Q: What does vdW-DF2 give for Au₅Bi in #155?
A: The ΔH_f is 0.09 eV/atom.

Task: estimate the DFT (r2SCAN) result for Cd6SSe5 in Cm.
Answer: ΔH_f -0.76 eV/atom

Q: What does HSE03 give for an atomically thin sheet of InTe (+1% biaxial strain in its plane)?
A: The E_vac − E_VBM is 5.68 eV.

Task: estimate the DFT (PBEsol) result for WNbO₄ in #65 (+4.5% biaxial strain in the (001) plane, other dimensions held).
Answer: average nearest-neighbor distance 2.056 Å, shortest bond length from O to its first coordination sphere 2.029 Å and longest O–neighbour distance in the first coordination sphere 2.146 Å